1. Si-I, N(Si)-Sb(Si), charge 0, atom: Sb with 3 Si at 2.54 to 2.55 Å and 1 N at 3.06 Å, part of the defect: HSE06 ΔSCF on r2SCAN geometries (remark: such values missed their lab check, which had only other elements; one k-point can split like atoms by about 0.3 eV) Sb 3d XPS chemical shift vs. Sb on the Si site (q = +1) -1.21 eV
2. monoclinic O2Zr (P2_1/c), Sb(Zr) center, charge -1, atom: Sb with 7 O at 2.04 to 2.60 Å, part of the defect: HSE06 ΔSCF on r2SCAN geometries (remark: such values missed their lab check, which had only other elements) Sb 3d XPS chemical shift vs. Sb on the Zr site (q = +1) -1.88 eV
3. beta-N4Si3 (P6_3/m), Sb(Si) center, charge -1, atom: Sb with 4 N at 2.04 to 2.53 Å, part of the defect: HSE06 ΔSCF on r2SCAN geometries (remark: such values missed their lab check, which had only other elements) Sb 3d XPS chemical shift vs. Sb on the Si site (q = +1) -2.61 eV
4. sinoite (N2OSi2), Sb(Si) center, charge -1, atom: Sb with 1 O at 2.07 Å and 3 N at 2.07 to 2.17 Å, part of the defect: r2SCAN ΔSCF (remark: such values missed their lab check, which had only other elements) Sb 3d XPS chemical shift vs. Sb on the Si site (q = +1) -3.60 eV, initial-state Sb 3d binding-energy shift with respect to the Sb_Si defect with charge +1 -3.65 eV, final-state screening term in ΔEB(Sb 3d) relative to Sb_Si(q = +1) 0.05 eV
5. wurtzite GaN (P63mc), Sb on Ga's site, charge 0, atom: Sb with 4 N at 2.09 to 2.67 Å, part of the defect: PBEsol ΔSCF on r2SCAN geometries (remark: such values missed their lab check, which had only other elements) Sb 3d XPS chemical shift vs. Sb on the Ga site (q = +2) -2.11 eV
6. cubic Y2O3 (Ia-3), Sb on Y's site, charge -2, on the Y site with 6 O at 2.25 to 2.33 Å, atom: Sb with 3 O at 2.11 to 2.54 Å, part of the defect: PBEsol ΔSCF on r2SCAN geometries (remark: such values missed their lab check, which had only other elements) Sb 3d XPS chemical shift vs. Sb on the Y site (q = +2) -3.19 eV
7. zinc-blende InP, Sb(In) center, charge 0, atom: Sb with 4 P at 2.65 to 2.70 Å, part of the defect: PBEsol ΔSCF on r2SCAN geometries (remark: such values missed their lab check, which had only other elements; one k-point can split like atoms by about 0.3 eV; less sure, as charge may have moved towards the hole) Sb 3d XPS chemical shift vs. Sb on the In site (q = +2) -1.58 eV
8. HfO4Zr (Pc), Sb(Hf) center, polar orthorhombic phase, Hf and Zr in alternate (001) planes, charge -1, atom: Sb with 7 O at 2.07 to 2.63 Å, part of the defect: HSE06 ΔSCF on r2SCAN geometries (remark: such values missed their lab check, which had only other elements) Sb 3d XPS chemical shift vs. Sb on the Hf site (q = +1) -1.82 eV